Task: estimate the r2SCAN+rVV10 result for the reaction C12H28NSi* → CH3* + C11H25NSi* at a full inhibitor layer of (dimethylamino)dimethyl(octyl)silane (bound by SiMe2(nOct)(NMe2) → SiC12H28N* + ½ H2; 1.1 per nm²) on bare TiN(100) (1.78 nm² cell) (remark: this method missed its lab check on layers' densities and losses; a higher saddle may lie on the way; the saddle may be that of another motion).
Answer: reaction barrier 1.92 eV

Task: estimate the r2SCAN+rVV10 result for the reaction MoOCl4 → MoOCl3* + Cl* (with one of the surface's O pulled off it and onto the Mo in the product's settled form) on amorphous HfO2 with 6.7 × 10¹⁴ F atoms/cm² (1.19 nm² cell) (remark: this method missed its lab check on barriers; a lower path may exist; an unconfirmed saddle; one patch of a glass that a learned potential made; the slab has a lower form).
Answer: activation barrier relative to the adsorbed state 0.95 eV and apparent activation energy relative to the separated reactants -0.72 eV

Q: What does ωB97M-V//r2SCAN+rVV10 give for the reaction Ru(cymene)(chd·H)* + H2 → RuH(cymene)(chd·H)* + H* (with that H on an atom that held the fragment) on β-Si3N4(0001) with 6.0 OH and 6.0 NH per nm², carrying the product of O-H* + Ru(cymene)(chd) → O-Ru(cymene)(chd·H)* (1.50 nm² cell) (remark: not checked against measurements; a lower path may exist; the slab has a lower form)?
A: The activation barrier relative to the adsorbed state is 1.29 eV and the apparent activation energy relative to the separated reactants is 1.18 eV.

Task: estimate the rev-vdW-DF2//r2SCAN+rVV10 result for the reaction Si-H* + Ru(tmm)(CO)3 → Si-Ru(CO)3(tmm·H)* (Ru(tmm)(CO)3 = tricarbonyl(trimethylenemethane)ruthenium) on Si(100)-2×1 fully covered by H–Si–Si–NH2 dimers with the same orientation along the row (1.18 nm² cell) (remark: r2SCAN+rVV10 missed its lab check on barriers; from a constrained structure, not a true saddle).
Answer: activation barrier relative to the adsorbed state 1.70 eV and apparent activation energy relative to the separated reactants 1.24 eV

Q: What does rev-vdW-DF2//r2SCAN+rVV10 give for the reaction MoO2(acac)* + H2 → MoHO2* + Hacac on amorphous MoO3 with 4.1 OH per nm² (a model of molybdenum's native oxide), carrying the product of O-H* + MoO2(acac)2 → O-MoO2(acac)* + Hacac (1.46 nm² cell) (remark: not checked against measurements; from a constrained structure, not a true saddle; one patch of a glass that a learned potential made; the precursor's own reaction is doubtful)?
A: The activation barrier relative to the adsorbed state is 1.45 eV and the apparent activation energy relative to the separated reactants is 1.36 eV.

Task: estimate the optB88-vdW//r2SCAN+rVV10 result for the reaction WF6 → WF5* + F* at a full inhibitor layer of acetylacetone (enol) (bound by Hacac → C5H7O2* + ½ H2; 2.7 per nm²) on bare W(110) (1.48 nm² cell) (remark: not checked against measurements; the adsorbed precursor is ionized, so this holds only at about one per cell; the inhibitors move aside, over an unknown barrier; the top may be a constrained point on the way into the layer).
Answer: activation barrier relative to the adsorbed state 1.64 eV

Task: estimate the ωB97M-V//r2SCAN+rVV10 result for the reaction C4H11O2Si* + H2O → C4H12O3Si + H* at a full inhibitor layer of butyltrihydroxysilane (bound by Si(nBu)(OH)3 + H* → SiC4H11O2* + H2O; 2.8 per nm²) on a-SiO2 with a surface OH coverage of 4.1 per nm² (1.45 nm² cell) (remark: r2SCAN+rVV10 missed its lab check on layers' densities and losses; one patch of a glass that a learned potential made; the slab has a lower form).
Answer: activation barrier relative to the adsorbed state 1.78 eV, apparent activation energy relative to the separated reactants 0.99 eV, ΔEr for forming the adsorbed products from the non-interacting reactants -0.09 eV, ΔE_rxn (separated reactants → separated products) 1.20 eV and by-product desorption energy 1.29 eV

Task: estimate the optB88-vdW//r2SCAN+rVV10 result for the reaction C8H20NSi* + H2O → SiMe2(nBu)(NMe2) + OH* at a full inhibitor layer of butyl(dimethylamino)dimethylsilane (bound by SiMe2(nBu)(NMe2) → SiC8H20N* + ½ H2; 1.9 per nm²) on bare Ru(0001) (1.57 nm² cell) (remark: r2SCAN+rVV10 missed its lab check on layers' densities and losses).
Answer: activation barrier relative to the adsorbed state 0.85 eV, apparent activation energy relative to the separated reactants 0.53 eV, ΔEr for forming the adsorbed products from the non-interacting reactants -0.29 eV, ΔE_rxn (separated reactants → separated products) 0.94 eV and by-product desorption energy 1.23 eV

Q: What does RPBE//r2SCAN+rVV10 give for the reaction C4H9S* → C4H9* + S* at a full inhibitor layer of butanethiol (bound by BuSH → C4H9S* + ½ H2; 5.6 per nm²) on bare copper(110) (1.08 nm² cell) (remark: r2SCAN+rVV10 missed its lab check on layers' densities and losses; other bonds change too)?
A: The reaction barrier is 1.32 eV.